{"compound": "fivefold site on the (01-12) surface of GaF3", "system": "top Ga atom (originally bonded to 5 F) carrying 1 OiPr (the surface has 1 F fewer), 2.01 nm² supercell", "method": "r2SCAN+rVV10", "Bader charge q of the gallium atom [e]": 2.17, "total Bader charge of the ligands [e]": -0.53, "outward shift of the Ga atom [Å]": 0.07, "shortest gallium–surface bond length [Å]": 1.84, "no. of Ga-surface bonds left": 4}
{"compound": "(0001) surface of β-Si3N4 bearing 6.0 NH2 and 6.0 NH per square nanometer", "system": "band of the scissor of NH2 bonded to Hf and Si (mixed with the scissor of NH2 bonded to Hf; 3 modes per cell) at the reacting site before the step N-HfCl(NH2)2* + NH3 → N-Hf(NH2)3* + HCl (earlier: HfCl4 binds at N-H and loses Cl as HCl, then NH3 replaces the grafted group's Cl with NH2, releasing HCl (twice)), 1.5 nm² surface cell", "method": "rev-vdW-DF2", "remark": "such values missed their lab check in r2SCAN+rVV10", "intensity-weighted centroid of the harmonic frequencies [cm-1]": 1527}
{"compound": "p(2×1)-O/Mo(110) (0.5 ML, threefold hollow)", "system": "Cl atom (in Cl4W; bonded to W; one of 2 alike) of reacted WCl5 (split into Cl4W (on Mo and O) and Cl (on Mo)), coverage 0.89 × 10¹⁴ cm⁻²", "method": "r2SCAN ΔSCF on r2SCAN+rVV10 geometries", "remark": "not checked against measurements; other products may be lower", "ΔBE(Cl 2p3/2) vs. Cl bonded to H in HCl(g) (adsorbate-free surface work function Φ added) [eV]": -4.03, "Cl 2p3/2 BE shift, initial-state part (adsorbate-free surface WF added, reference: Cl bonded to H in gas-phase HCl) [eV]": -0.25, "Cl 2p3/2 BE shift due to final-state effects, referenced to Cl bound to H in HCl vapor (WF of the adsorbate-free surface added to the BE) [eV]": -3.78}
{"compound": "regular Ge-O bond adjacent to the GeO2/Ge(001) interface", "system": "1.4 Å into the amorphous GeO2 from interface 1, total charge 0, reaction: among the atoms of Ge-O + H2O, a step that breaks Ge-O and O-H and forms Ge-O and O-H", "method": "r2SCAN + transition-state theory with a kT/h prefactor", "remark": "one path at one site in one model; a more direct path may be much lower; more than one step, with one saddle converged; not checked against measurements", "log10(kf/s⁻¹) with zero-point energy correction at 125 °C": 6.3, "log10(kf/s⁻¹) with zero-point energy correction at 400 °C": 9.2, "base-10 logarithm of the reverse rate constant (s⁻¹) including zero-point energy at 125 °C": 9.4, "base-10 logarithm of the reverse rate constant (s⁻¹) including zero-point energy at 400 °C": 11.1}